First-principles data

PbAt2 (P63mc)
functional: SCAN
remark: doubtful: it includes the strain energy of another functional's geometry
enthalpy of formation: -0.78 eV atom⁻¹

FeF2 (ferrous fluoride) (C2/m, monoclinic), (110) facet, d_slab = 3.7 Å
functional: DFT-HSE06
remark: not the ground state
ionization energy: 5.38 eV

Sc2As (10-10) surface (P-62m, hexagonal), d_slab = 6.3 Å
functional: DFT-PBEsol
density of states within about 0.2 eV of the Fermi energy: 1.197 states/eV per atom

ZrSnS4, neutral sulfur antisite on the tin site (S_{Sn}) in a sheet, vs. pure elements, 36 atoms/cell
functional: PET-MAD-S 1.6 (machine-learned potential)
formation energy: 3.23 eV

YSc5Rh3Pd3 (Imm2, orthorhombic)
functional: DFT-r2SCAN
B0: 127 GPa

URh2Ge2 (100) surface (P4/nmm, tetragonal), d_slab = 4.1 Å
functional: mBEEF
remark: not the ground state
magnetic moment: 0.43 μB per atom

Mn2NiAl3 (P4/mmm), (101) surface, 8.0 Å film
functional: PBEsol+DMFT
theoretical bandgap: 0.00 eV

Ta2Pt4Ni3, (001) film, about 8 Å thick (on the ordered crystal's own axes), with Ru for the outermost Ni
functional: DFT-HSE06
work function Φ: 4.40 eV